Formula	Space group	Case	Method	Remark	ΔE_sub [eV]
MgHf2C	R-3m	B substituting for C, 1 in 13	GGA-PBEsol	doubtful	0.97